DFT results

With DFT-LDA, we obtain for a freestanding sheet of Nb2Te3Se (lattice fixed to that of Hf2Te3Se) (remark: doubtful) a work function of 5.1 eV.